Simulation summary

At the r2SCAN meta-GGA level, Zn4O3S (I-42m) shows an atomic volume of 13.5 Å³ per atom.